First-principles data

Cl2F2TiZr in P-6m2, 1:1 superlattice by SevenNet-l3i5 (machine-learned potential) → formation energy -1.92 eV per atom
LaGe2 in P6/mmm by GGA-PBE (remark: doubtful: it includes the strain energy of another functional's geometry) → formation energy -0.65 eV per atom
Ga2Al2SiCO2 in P3m1, 1 + 1 superlattice by GGA-PBE → formation energy -0.58 eV per atom
ordered Ta0.5Nb0.5W2 in Cmmm, 1:1 superlattice by MACE-MPA-0 (machine-learned potential) → formation energy -0.06 eV per atom
Pd2Fe2CoPtNi2 in Pmmm, 1 + 1 superlattice by GGA-PBE → formation energy -0.08 eV per atom
W2HfTiO8 in Pmma, 2 + 2 superlattice by GGA-PBEsol (remark: doubtful: it includes the strain energy of another functional's geometry) → formation energy -2.54 eV per atom
HfTaZr2Nb2N6 in P3m1, 2 + 2 superlattice by r²SCAN → formation energy -1.51 eV per atom
Na2O in Pn-3m by GGA-PBEsol → formation energy -0.98 eV per atom [lab value: Na2O (α, cubic): formation enthalpy = -418 kJ/mol, or -1.44 eV/atom (298 K)]
AlInGaP2As in Pmm2, 1 + 1 superlattice by GGA-PBE → formation energy -0.39 eV per atom
GeSi3Ta2Zr2 in Pm by optB88-vdW (remark: doubtful: it includes the strain energy of another functional's geometry) → formation energy -0.30 eV per atom
HfLi2V in Pmmm by GGA-PBE (remark: doubtful: it includes the strain energy of another functional's geometry) → formation energy 0.40 eV per atom
TiMoSe4 in P-6m2 by optB88-vdW (remark: doubtful: it includes the strain energy of another functional's geometry) → formation energy -0.85 eV per atom
TiMoSiGe in P-6m2, 2 + 2 superlattice by r²SCAN → formation energy -0.27 eV per atom
HfS8Ta2Zr in P2/m by DFT-LDA (remark: doubtful: it includes the strain energy of another functional's geometry) → formation energy -1.43 eV per atom
PtAu4 in R-3m by GGA-PBEsol → formation energy 0.01 eV per atom
GeMoSi in I4mm by GGA-PBE → formation energy -0.29 eV per atom
Mg3In3Ge2 in Pm by RPBE → formation energy -0.04 eV per atom
Hg2MgZnS4 in P3m1, 2 + 2 superlattice by optB88-vdW (remark: doubtful: it includes the strain energy of another functional's geometry) → formation energy -0.70 eV per atom
Ni3Sb2Sn2 in Cm by PET-OMat-S (machine-learned potential) → formation energy -0.21 eV per atom
CoMn2NiSi2 in P-3m1, 2:2 superlattice by PET-OMat-S (machine-learned potential) → formation energy -0.44 eV per atom
Mo2SSe2Te in R3m, 2:2 superlattice by PET-MAD-S 1.6+D3(BJ) (machine-learned potential) → formation energy -0.69 eV per atom
AlC4CrTa2Ti4 in P-3m1, 2:2 superlattice by GGA-PBEsol → formation energy -0.63 eV per atom
LiBiTe2 in I41/amd by RPBE+D3 (remark: doubtful: it includes the strain energy of another functional's geometry) → formation energy -0.52 eV per atom
KLaSb in Imm2 by MACE-MPA-0 (machine-learned potential) → formation energy -0.53 eV per atom
NaLiClI in R3m by PBE+D3 → formation energy -1.76 eV per atom
InSe2Ta in P-6m2 by GGA-PBEsol → formation energy -0.66 eV per atom
MnCoCuAl in P4mm by PET-OMat-S (machine-learned potential) (remark: not the ground state) → formation energy -0.20 eV per atom
BiCuMn2NiSb in Pmm2, 1:1 superlattice by SevenNet-0 (machine-learned potential) → formation energy 0.05 eV per atom
F2NbO4Ta in P4/mmm, 1:1 superlattice by r²SCAN (remark: doubtful: it includes the strain energy of another functional's geometry) → formation energy -3.04 eV per atom
Y4AlInN6 in Pmmm, 1 + 1 superlattice by DFT-LDA (remark: doubtful: it includes the strain energy of another functional's geometry) → formation energy -1.49 eV per atom
CNNbTa in P3, 2:2 superlattice by PET-MAD-S 1.6 (machine-learned potential) → formation energy -0.82 eV per atom
La2O2Sb in I4/mmm by r²SCAN → formation energy -3.01 eV per atom